Computed values

An O atom (bonded to 2 In and 1 Ga; 3.87 Å from the defect) at an O vacancy holding two H (charge +2; as one H on metal and a hydroxyl; the missing O was bonded to 2 In, 1 Ga and 1 Zn; nearest metals Ga at 2.0 Å, In at 2.2 Å, Zn at 2.5 Å, In at 2.5 Å and Zn at 3.2 Å) in amorphous InGaZnO4 was studied in LAK on r2SCAN geometries (remark: such values missed their lab check; a learned potential made the glass), where its quadrupole coupling C_Q of ¹⁷O equals 4.17 MHz.

Within HSE06 on r2SCAN geometries, an O atom (bonded to 1 In, 1 Ga and 1 Zn; 2.80 Å from the defect) at an O vacancy holding one H (charge +1; as H on metal; the missing O was bonded to 3 In and 1 Ga; nearest metals In at 2.0 Å, Ga at 2.0 Å, In at 2.7 Å, In at 3.3 Å and Ga at 3.6 Å) in a-InGaZnO (In:Ga:Zn = 2:1:1) (remark: such values missed their lab check; a learned potential made the glass) is found to have a quadrupole coupling C_Q of ¹⁷O of 4.80 MHz.

Within r2SCAN meta-GGA, an O atom (bonded to 2 In and 1 Ga; 2.83 Å from the defect) at interstitial H (charge -1; as H on metal; nearest metals In at 1.8 Å, In at 2.0 Å, Ga at 2.1 Å, In at 2.6 Å and In at 3.5 Å) in a-InGaZnO (In:Ga:Zn = 4:2:3) (remark: such values missed their lab check; a learned potential made the glass; usually not the lowest form at this charge) is found to have a quadrupole coupling C_Q of ¹⁷O of 4.24 MHz and a field-gradient asymmetry η of 0.32.

Within r2SCAN meta-GGA, an O atom (bonded to 3 In; 3.36 Å from the defect) at an O vacancy (charge +2; the missing O was bonded to 2 In and 1 Zn; nearest metals In at 2.1 Å, Zn at 2.2 Å, In at 2.6 Å, In at 3.3 Å and In at 3.4 Å) in a-InGaZnO (In:Ga:Zn = 10:1:1) (remark: such values missed their lab check; a learned potential made the glass) is found to have a quadrupole coupling C_Q of ¹⁷O of -3.45 MHz and a field-gradient asymmetry η of 0.14.

An O atom (bonded to 2 In, 1 Ga and 1 Zn at 1.94 to 2.25 Å) in a-InGaZnO (In:Ga:Zn = 1:3:2) (no defects, quench #1) was studied in LAK on r2SCAN geometries (remark: such values missed their lab check; a learned potential made the glass), where its quadrupole coupling C_Q of ¹⁷O equals 2.26 MHz.